Crystal	Symmetry	Case	Theory	Spin-up minus spin-down electron count in the atom's Voronoi cell [electrons]
monoclinic HfO2	P21/c	Ag on Hf's site, charge -2, spin 1/2, about C1 symmetry, nucleus: Hf with 7 O at 1.97 to 2.25 Å, 3.82 Å from the atom with the most spin	DD-PBE0 on HSE06 geometries	0.006